formula	space group	case	method	remark	result	observed
BiSeBr	P63mc, hexagonal	freestanding sheet, 2-layer stack	r2SCAN+D3(BJ)	doubtful	electron affinity 5.18 eV	-
KAu2AsO4	I-42m, tetragonal	-	SevenNet-0 (machine-learned potential)	-	highest zone-centre vibration of the computed cell 642.9 cm⁻¹	-
MoCr(010) slab	Cmmm, orthorhombic	d_slab = 6.4 Å	LDA	-	magnetic moment 0.00 μB/atom	-
In8Al	-	(100) film, about 10 Å thick, with Cd for the outermost In	optB88-vdW	doubtful	work function 3.82 eV	-
LaRhPd2Al4	R-3m, rhombohedral	neutral antisite Al on the Rh sublattice (Al(Rh)), 32-site supercell, all Δμ = 0 relative to the elemental phases	r2SCAN+SOC	-	formation energy 2.30 eV	-
MoPtPdNi	P4mm, tetragonal	-	EAM (force field)	doubtful: it relaxed to a cell whose proportions differ from the given one's by over 8%	shear modulus (Hill average) 39.57 GPa; Young's modulus (Hill average) 109.8 GPa; elastic constant C11 197.8 GPa; elastic constant C12 120.3 GPa; elastic constant C13 162.4 GPa; elastic constant C33 197.6 GPa	-
ScTaFe4	F-43m, cubic	neutral antisite Ta on the Sc sublattice (Ta(Sc)), 24-site supercell, all Δμ = 0 relative to the elemental phases	SOGGA	doubtful: it includes the strain energy of another functional's geometry	formation energy 0.24 eV	-
Mg2Zn3SSe4	R3m, rhombohedral	Ag substitutional on Mg (Ag(Mg)) (site 2 of 2), 1/8 substitution	r²SCAN	-	lattice constant a 4.020 Å; lattice constant c 50.20 Å; mean distance from the doped site to its 4 nearest neighbours 2.601 Å; change in volume per atom -0.001 %	-
TiTe4	-	(110)-cut slab, thickness: approx. 14 Å	LDA	-	work function 4.49 eV	-
Nb2SC MAX phase	P63/mmc	(11-20) surface, 4.9 Å film	r²SCAN	-	surface energy 1.92 J/m2	-
AlOCl	Pca21, orthorhombic	-	rVV10	-	formation energy -2.56 eV/atom	AlOCl (orthorhombic): formation enthalpy -793.3 kJ/mol (298 K)
Ti3AlC	R-3m, rhombohedral	Tl substitutional on Al (Tl(Al)), 1/7 substitution	HSE06	-	density of states within about 0.4 eV of the Fermi level 0.448 states/eV per atom	-
Ag3GaAl2(010) slab	Pmmn, orthorhombic	d_slab = 13.1 Å	r²SCAN	-	surface energy 0.98 J/m2	-
In4PAs3	Pmn21	-	PBEsol	-	elastic Debye temperature 247.8 K	-
Tl4SiS4	Cc, monoclinic	-	HSE06	-	computed widest gap near the Fermi level 2.654 eV; computed gap between filled and empty levels 2.654 eV	Tl4SiS4 (phase not stated): band gap 2.2 eV
CdHgZnS3	P1	neutral S vacancy (site 4 of 4), 24-atom cell, from the pure elements	rev-vdW-DF2	-	formation energy 2.44 eV	-